DFT results

DFT-PBE run on CsKAgGaF6 (F-43m, no. 216) finished: lattice constant a = 8.854 Å